Task: estimate the HSE06-D3(BJ)//r2SCAN+rVV10 result for the reaction AlI2* + F* + HI(g) → AlI3* + HF(g) at a top Al atom (originally bonded to 3 O and 3 F) on (0001) surface of fluorinated α-Al2O3, 15.3 F atoms/nm² (in-plane supercell area: 1.37 nm2) (remark: not checked against measurements).
Answer: ligand-uptake reaction energy 0.63 eV

Task: estimate the ωB97M-V//r2SCAN+rVV10 result for the reaction Hf(CH3)* + Cl* + CH4(g) → Hf(CH3)2* + HCl(g) at a top Hf atom (originally bonded to 4 O and 3 Cl) on surface-chlorinated monoclinic HfO2(-111) (Cl coverage: 9.2 atoms/nm²) (in-plane supercell area: 1.31 nm2) (remark: not checked against measurements; includes the strain of a crowded layer; may include a rearrangement of the surface).
Answer: ligand-uptake reaction energy 2.11 eV

Task: estimate the rev-vdW-DF2//r2SCAN+rVV10 result for the reaction AlH* + F* + SiH4(g) → AlH2* + SiH3F(g) at a top Al atom (originally bonded to 5 F) on amorphous AlF3 (in-plane supercell area: 1.39 nm2) (remark: not checked against measurements; a state may be metastable; one site of one small amorphous model).
Answer: ligand-uptake reaction energy 0.98 eV

Q: What does HSE06-D3(BJ)//r2SCAN+rVV10 give for the reaction Zr(hfac)3* + F* + Hhfac(g) → Zr(hfac)4* + HF(g) at a top Zr atom (originally bonded to 6 F) on (100)-oriented β-ZrF4 surface (in-plane supercell area: 1.54 nm2) (remark: not checked against measurements; a state may be metastable; crowded by its periodic images)?
A: The ligand-uptake reaction energy is 0.98 eV.